Calculated properties

formula; symmetry; functional; remark; energy relative to the composition-weighted average of SrCu₃O₄ and SrCu₃S₄ in their Cmmm forms [meV atom⁻¹]
SrCu3S2O2; Amm2; PBEsol; doubtful: the cell and its end members may not have kept one structure; 109.9